DFT results

| Formula | Symmetry | Theory | Result |
|---|---|---|---|
| TiTaN₃ | Pnma, no. 62 | HSE06 | minimum site-exchange energy of two unlike atoms -0.15 eV |
| CuGaTeS | I2₁2₁2₁, no. 24 | r²SCAN | shear elastic modulus 31 GPa; elastic modulus (E) 81 GPa |